We ran HSE06 on CdSiAs$_2$(110) [I-42d]/CdGeAs$_2$(110) [I-42d], coincidence cell 3 (remark: this method missed its lab check) and found that its ΔE$_v$ (CdSiAs$_2$ relative to CdGeAs$_2$) is -0.28 eV and its ΔE$_c$ (CdSiAs$_2$ relative to CdGeAs$_2$) is 0.73 eV.